AlB₂P₂As (I4̄m2) by DFT-LDA (remark: doubtful) → electron band mass 0.37 mₑ
ScYGaN3 (P3m1) by GGA-PBE → electron band mass 0.37 mₑ
MgGeO₂ (R3̄m) by GGA-PBEsol → electron band mass 0.51 mₑ
zincblende BAs, (001)-plane biaxial strain: +2.4% by PBE+D3 → electron band mass 0.31 mₑ
B2NP (P3m1) by RPBE → electron band mass 0.43 mₑ
hexagonal ZnTe (P6₃mc), 4.5 GPa by DFT-LDA → electron band mass 0.19 mₑ; vs experimental value: ZnTe (F-43m) at ambient pressure: electron mass = 0.124 m_e (conduction band edge)
2H-SnS2 (P-3m1), +1.5% biaxial strain in the (0001) plane, other dimensions held by PBE+D3(BJ) → electron band mass 0.40 mₑ
CaZn₂As₂ (P3̄m1), 6 GPa by GGA-PBEsol → electron band mass 0.29 mₑ
wurtzite CdSe, 2 GPa by GGA-PBE → electron band mass 0.06 mₑ; vs experimental value: CdSe (P63mc) at ambient pressure: electron mass = 0.13 m_e (mean value)
zincblende AlP, (001)-plane biaxial strain: +1.5% by TPSS (remark: doubtful: the result may have an error that comes from the set-up or the analysis) → electron band mass 0.34 mₑ
cubic GaN by GGA-PBEsol → electron band mass 0.16 mₑ; vs experimental value: electron mass = 0.15 m_e (zincblende)
zincblende BP by WC → electron band mass 0.31 mₑ; vs experimental value: electron mass = 0.67 m_e (zincblende, 300 K)
wurtzite AlN (P6₃mc), 1.5 GPa by GGA-PBEsol → electron band mass 0.30 mₑ
ordered Sn₀.₅Si₀.₅O₂ (I4̄), using the GeSiO₄ cell parameters by RPBE → electron band mass 0.56 mₑ
zincblende CdS by DFT-LDA → electron band mass 0.10 mₑ; vs experimental value: CdS (P63mc): electron mass = 0.2 m_e (0 K)
AlBAs₂ (P4̄m2), (001)-plane biaxial strain: -1% by PBE+D3(BJ) (remark: doubtful) → electron band mass 0.45 mₑ
ordered Sc₀.₅In₀.₅N (R3m) by r²SCAN → electron band mass 0.22 mₑ
NaInO2 (R-3m), +1% uniaxial strain along [0001] by PBEsol+D3(BJ) → electron band mass 0.27 mₑ
KAg₃Br₄ (Pm3̄m) by r²SCAN → electron band mass 0.23 mₑ
rutile SnO₂ by GGA-PBE → electron band mass 0.19 mₑ; vs experimental value: electron mass = 0.3 m_e (density-of-states)
ordered Ga₀.₅Al₀.₅N (R3m) by r2SCAN+D4 → electron band mass 0.24 mₑ
chalcopyrite AgAlTe₂ by DFT-LDA → electron band mass 0.10 mₑ
rocksalt SrTe, (110)-plane biaxial strain: +2.4% by GGA-PBEsol (remark: doubtful) → electron band mass 0.34 mₑ
BAlP₂ (R3m) by TPSS → electron band mass 0.32 mₑ
LiBGeO₄ (I4̄) by GGA-PBEsol → electron band mass 0.58 mₑ
antifluorite Li₂S, (111)-plane biaxial strain: +2.4%, cell clamped out of plane by GLLB-SC → electron band mass 0.43 mₑ
ordered In₀.₂₅Ga₀.₇₅P (P4̄m2) by GGA-PBEsol (remark: doubtful) → electron band mass 0.10 mₑ
3C-GaP, (001)-plane biaxial strain: +2.4%, cell clamped out of plane by DFT-LDA (remark: doubtful) → electron band mass 0.08 mₑ; vs experimental value: unstrained GaP (zincblende, F-43m): electron mass = 0.35 m_e (X minimum)
CsAu (Pm3̄m) by GGA-PBE → electron band mass 0.23 mₑ
cristobalite-type BPO₄ (I4̄) by GGA-PBE → electron band mass 0.58 mₑ
B1 BaSe, uniaxial strain ε = -0.5% along [110] by GGA-PBEsol (remark: doubtful) → electron band mass 0.39 mₑ
CdBeSSe (R3m) by DFT-LDA → electron band mass 0.17 mₑ